Calculated properties

- YNb2Ge2 [I4/mmm]: DFT-PBEsol average volume per atom 19.0 Å3/atom